DFT results

V₃S₅ [P1̄, No. 2], Hf_V (site 2 of 4), sublattice concentration 1/12 by GGA-PBEsol → DOS near E_F (about ±0.4 eV) 0.598 states/eV per atom, spin polarization P close to the Fermi level 12.58 %, total spin moment per cell 3.03 μB, largest atomic spin magnetic moment 1.424 μB